At the rev-vdW-DF2 level, O₂/Cu(111) shows a shortest adsorbate-to-substrate O–Cu bond distance of 1.92 Å and an O–O bond length in the adsorbate of 1.51 Å.